Q: What does r2SCAN ΔSCF on r2SCAN+rVV10 geometries give for a surface O atom (bonded to H and Si, and to In of the adsorbate; level with the adsorbate-free surface's top heavy atom) beside the adsorbed product of the step O-InMe2* + O3 → O-InMe(OOOMe)* (earlier: InMe3 binds at O-H and loses Me as CH4) on α-cristobalite SiO2(101) surface with 4.9 single silanol groups per nm² (adsorption density 0.61 nm⁻²) (remark: its lab check passed, but had no case like this; the product may have lower forms)?
A: The O 1s BE (vs. E_vac of the adsorbate-free surface, one-point calibration to experiment) is 539.41 eV, the oxygen 1s core-electron binding energy shift (ΔCEBE) from the same level in the substrate is 1.44 eV, the ΔBE_initial(O 1s) vs. substrate peak is 1.21 eV and the final-state contribution to the O 1s core-level shift relative to the substrate peak is 0.23 eV.

Q: What does HSE06 ΔSCF on r2SCAN+rVV10 geometries give for an O atom (bonded to C and Al, and to Al of the surface) of intact adsorbed AlMe2(OiPr) on bare α-Al2O3(0001) (coverage 0.73 per nm²) (remark: its lab check passed, but had no case like this; at best metastable, as a reacted form is lower)?
A: The O 1s BE (vs. E_vac of the adsorbate-free surface, one-point calibration to experiment) is 537.38 eV and the oxygen 1s core-electron binding energy shift (ΔCEBE) from the same level in the substrate is 2.14 eV.